Zr3TaB6 (space group Amm2) by PBE → density 7.76 g/cm^3, energy relative to competing phases 26 meV/atom, atomization energy per atom 7.32 eV/atom, density of states at the Fermi level 0.16 per eV per atom
Ca2Pt2Hg (space group C2/c) by r2SCAN → density 10.02 g/cm^3, energy relative to competing phases 8 meV/atom, atomization energy per atom 4.07 eV/atom, density of states at the Fermi level 0.37 per eV per atom